DFT results

NiAl(110)/HfO₂(101) (tetragonal zirconia type) by r2SCAN+rVV10 with HSE06 band edges => n-type SBH 2.18 eV
NiTe₂(0001) on rhombohedral InSe(0001) by r2SCAN+rVV10 with HSE06 band edges (remark: this method failed a lab check: a barrier's change between two metals on one substrate) => n-type SBH 0.0907 eV, p-type SBH 1.03 eV
In(101) on Bi₂O₂Se(112) by r2SCAN+rVV10 with HSE06 band edges (remark: this method failed a lab check: a barrier's change between two metals on one substrate) => n-type SBH -0.567 eV, p-type SBH 1.51 eV
MnIr(112) on Lu₂WO₆(001) by r2SCAN+rVV10 with HSE06 band edges (remark: this method failed a lab check: a barrier's change between two metals on one substrate) => n-type SBH 1.97 eV, p-type SBH 2.77 eV